formula  space group  system  method  energy relative to the Cm ordering [meV atom⁻¹]
Sc₂GeSiO₇  C2/m  0% unlike-species pairs, C2/m ordering  PBEsol  1.924
Ga₃P₂As  Cm  Imm2-ordered  PET-OMat-S (machine-learned potential)  -2.400